Simulation summary

DFT (r2SCAN) gives AuBaIn [P-6m2, hexagonal] (keeping the BaPdIn lattice) an average nearest-neighbor distance of 3.015 Å and a mean bond length between the Au site and its 3 nearest neighbours of 2.717 Å.
rVV10 predicts that N2PRb [Fd-3m, cubic] has a volume per atom of 13.5 A^3/atom.
DFT (r2SCAN) predicts that Pb3S2Se3Sn2 [R3m, rhombohedral] (-1% (11-20) biaxial strain) has a strain energy Es of 0.841 meV/atom and an average in-plane stress (σxx + σyy)/2 (tensile > 0) of -0.599 GPa.
N12 gives B4BiPSb2 [R3m, rhombohedral] a formation energy of 0.39 eV/atom.
PBEsol on HSE06 bands with spin–orbit coupling gives ordered Mg0.5Zn0.5Te [R3m, rhombohedral] (+1.5% (0001) biaxial strain) (remark: doubtful) a one-third of the trace of the electron mobility tensor at 300 K of 615.9 cm²/Vs, an electron mobility at 300 K averaged over directions in the strained plane of 675.8 cm²/Vs, an out-of-plane component of the electron mobility μn under in-plane strain (300 K) of 496.1 cm²/Vs, a 300 K hole mobility μp, avg. over crystal directions of 67.92 cm²/Vs, an average hole mobility in the strained plane at 300 K of 46.59 cm²/Vs and a p-type carrier mobility at 300 K, perpendicular to the plane of applied strain of 110.6 cm²/Vs.
hybrid DFT (HSE06) predicts that RaSrSTe [R3m] (+3% uniaxial strain along [0001], other dimensions held) has a computed lowest direct band-gap energy E_dir of 2.875 eV.
DFT (r2SCAN) gives Cd2Mg4OSTe4 [C2, monoclinic] a computed lowest direct band-gap energy E_dir of 1.475 eV.
revTPSS gives In4AlP5 [I-4m2] a formation energy of -0.23 eV/atom.
DFT-PBEsol predicts that L10 MnPt (-1.6% uniaxial deformation along [001]) has a net magnetization of 0.00 μB/atom.
PET-OMAD-S (machine-learned potential) gives TiNb2CN2 [I4mm] (remark: without LO-TO splitting) a maximum zone-center phonon frequency (no LO-TO splitting) of 649 cm^-1.
hybrid DFT (HSE06) predicts that NaRbS [P4/nmm, tetragonal] (keeping the CsNaS lattice) has an average nearest-neighbor distance of 3.109 Å and a mean bond length between the Rb site and its 9 nearest neighbours of 3.612 Å.
DFT-PBEsol gives Cl6Cs2IrLi [P-3m1, trigonal] a formation energy of -1.50 eV/atom.
DFT-PBEsol gives Ca2SnBi [P4/mmm] a density of states within about 0.4 eV of the Fermi energy of 0.447 states/eV per atom.
DFT (r2SCAN) predicts that CdZnSeTe [Pmm2] has a minimum optical phonon frequency ω_min at the Γ point (imaginary modes negative) of 47.71 cm^-1, a mean phonon thermal conductivity κph at a temperature of 300 K of 5.946 W m⁻¹ K⁻¹ and a directionally averaged lattice thermal conductivity at 300 K without isotope scattering of 6.076 W m⁻¹ K⁻¹.
DFT (LDA) gives ordered Zr1.5Ti0.5VC3 [P3m1, trigonal] a density of states within about 0.4 eV of the Fermi energy of 0.366 states/eV per atom.
PBEsol+DMFT gives AlCoNbNi [F-43m, cubic] (+2% uniaxial deformation along [111]) a computed band gap of 0.00 eV.